Formula & Symmetry & System & Theory & Remark & Result \\
\hline
α-quartz SiO2 & - & complex of Mg incorporated on the Si sublattice and an interstitial K atom, charge 0, spin 1/2, about C1 symmetry, nucleus: O with 1 Si at 1.63 Å and 1 Mg at 1.88 Å, with the most spin & DD-PBE0 on HSE06 geometries & HSE06, which gave the structure, may spread the hole too far & a_iso(¹⁷O) -65.1 MHz; anisotropic ¹⁷O hyperfine coupling constant b (A∥ = a + 2b) -108 MHz; e²qQ/h for ¹⁷O -11.2 MHz; spin density integrated over the atom's Voronoi cell 0.681 electrons \\
HfZrO4 & Pc & Rh on Hf's site, polar orthorhombic phase, Hf and Zr in alternate (001) planes, charge -2, spin 1/2, about C1 symmetry, nucleus: O with 2 Zr at 2.14 to 2.22 Å, 1 Rh at 2.15 Å and 1 Hf at 2.22 Å, 2.15 Å from the atom with the most spin & r²SCAN on HSE06 geometries & in a test radical the isotropic part was over 25% off the all-electron value & a_iso(¹⁷O) -8.63 MHz; anisotropic ¹⁷O hyperfine coupling constant b (A∥ = a + 2b) -0.97 MHz \\
β-Ga2O3 & C2/m & Tc incorporated on the Ga sublattice, charge +1, spin 3/2, on the Ga site with 6 O at a mean 2.00 Å, about Cs symmetry, nucleus: O with 2 Ga at 1.86 to 1.99 Å and 1 Tc at 1.97 Å, 1.97 Å from the atom with the most spin, mean of 2 alike & r²SCAN on HSE06 geometries & in a test radical the isotropic part was over 25% off the all-electron value & a_iso(¹⁷O) -5.56 MHz; anisotropic ¹⁷O hyperfine coupling constant b (A∥ = a + 2b) -3.49 MHz \\
monoclinic HfO2 & - & complex of C incorporated on the O sublattice and La incorporated on the Hf sublattice, charge 0, spin 1/2, on the O site with 4 Hf at a mean 2.20 Å, about C1 symmetry, nucleus: O with 1 C at 1.40 Å and 3 Hf at 2.21 to 2.38 Å, 1.4 Å from the atom with the most spin & DFT-HSE06 & - & a_iso(¹⁷O) -22.8 MHz; anisotropic ¹⁷O hyperfine coupling constant b (A∥ = a + 2b) -32.6 MHz; e²qQ/h for ¹⁷O -7.17 MHz; quadrupole asymmetry parameter 0.10; spin density integrated over the atom's Voronoi cell 0.183 electrons; l = 0 projected spin population in the atom's PAW sphere 0.004 electrons \\
monoclinic ZrO2 & P2_1/c & Ni incorporated on the Zr sublattice, charge -1, spin 1/2, about C1 symmetry, nucleus: O with 2 Zr at 2.01 to 2.09 Å and 1 Ni at 2.18 Å, 2.18 Å from the atom with the most spin & r²SCAN on HSE06 geometries & in a test radical the isotropic part was over 25% off the all-electron value & a_iso(¹⁷O) -57.0 MHz; anisotropic ¹⁷O hyperfine coupling constant b (A∥ = a + 2b) -13.0 MHz \\
theta-Al2O3 & C2/m & complex of Mg incorporated on the Al sublattice and Si incorporated on the Al sublattice, charge +1, spin 1/2, on the Al site with 4 O at a mean 1.77 Å and the Al site with 6 O at a mean 1.93 Å, about C1 symmetry, nucleus: O with 3 Al at 1.76 to 1.89 Å, 2.96 Å from the atom with the most spin & DFT-HSE06 & HSE06, which gave the structure, may spread the hole too far & a_iso(¹⁷O) -5.37 MHz; anisotropic ¹⁷O hyperfine coupling constant b (A∥ = a + 2b) -6.11 MHz; e²qQ/h for ¹⁷O 2.46 MHz; quadrupole asymmetry parameter 0.26; spin density integrated over the atom's Voronoi cell 0.033 electrons; l = 0 projected spin population in the atom's PAW sphere 0.001 electrons \\
hafnon (HfSiO4) & - & complex of P incorporated on the Si sublattice and P incorporated on the Si sublattice, charge -1, spin 1/2, about C1 symmetry, nucleus: O with 1 P at 1.72 Å and 2 Hf at 2.11 to 2.12 Å, 1.72 Å from the atom with the most spin, the lower in isotropic coupling's size of 2 such & DD-PBE0 on HSE06 geometries & this charge is never the stable one & a_iso(¹⁷O) -46.4 MHz; anisotropic ¹⁷O hyperfine coupling constant b (A∥ = a + 2b) -14.4 MHz; e²qQ/h for ¹⁷O -3.83 MHz; spin density integrated over the atom's Voronoi cell 0.097 electrons \\
A-type La2O3 & - & Mn incorporated on the La sublattice, charge +1, spin 3/2, about Cs symmetry, nucleus: O with 1 Mn at 1.83 Å and 3 La at 2.54 to 2.61 Å, 1.83 Å from the atom with the most spin & DD-PBE0 on HSE06 geometries & this charge is never the stable one & a_iso(¹⁷O) -10.6 MHz; anisotropic ¹⁷O hyperfine coupling constant b (A∥ = a + 2b) 3.87 MHz; e²qQ/h for ¹⁷O 1.56 MHz; spin density integrated over the atom's Voronoi cell 0.073 electrons \\
ZrSiO4 & I4_1/amd & complex of an O-site vacancy and an interstitial H atom, charge 0, spin 1/2, about Cs symmetry, nucleus: O with 1 Si at 1.63 Å and 2 Zr at 2.09 to 2.27 Å, 5.83 Å from the atom with the most spin & DD-PBE0 on HSE06 geometries & this charge is never the stable one & a_iso(¹⁷O) -9.69 MHz; anisotropic ¹⁷O hyperfine coupling constant b (A∥ = a + 2b) -0.62 MHz; e²qQ/h for ¹⁷O -2.98 MHz; spin density integrated over the atom's Voronoi cell 0.007 electrons \\
periclase (MgO) & - & complex of B incorporated on the Mg sublattice and Li incorporated on the Mg sublattice, charge -1, spin 1/2, about Cs symmetry, nucleus: O with 6 Mg at 2.04 to 2.12 Å, 4.16 Å from the atom with the most spin, mean of 2 alike & DD-PBE0 on HSE06 geometries & - & a_iso(¹⁷O) -4.76 MHz; anisotropic ¹⁷O hyperfine coupling constant b (A∥ = a + 2b) -0.33 MHz; e²qQ/h for ¹⁷O -0.22 MHz; spin density integrated over the atom's Voronoi cell 0.002 electrons \\
rutile (TiO2) & - & Pd incorporated on the Ti sublattice, charge +2, spin 1, about Cs symmetry, nucleus: O with 3 Ti at 1.91 to 2.04 Å, 2.76 Å from the atom with the most spin, mean of 4 alike & PBEsol on HSE06 geometries & a lower, rearranged state exists & a_iso(¹⁷O) -1.03 MHz; anisotropic ¹⁷O hyperfine coupling constant b (A∥ = a + 2b) -2.64 MHz; e²qQ/h for ¹⁷O 0.90 MHz; spin density integrated over the atom's Voronoi cell 0.033 electrons \\
tetragonal rutile SnO2 & - & Cd incorporated on the Sn sublattice, charge -1, spin 1/2, about C2h symmetry, nucleus: O with 2 Sn at 2.04 Å and 1 Cd at 2.15 Å, with the most spin, mean of 2 alike & DD-PBE0 on HSE06 geometries & - & a_iso(¹⁷O) -45.1 MHz; anisotropic ¹⁷O hyperfine coupling constant b (A∥ = a + 2b) -42.6 MHz; e²qQ/h for ¹⁷O 8.42 MHz; spin density integrated over the atom's Voronoi cell 0.263 electrons \\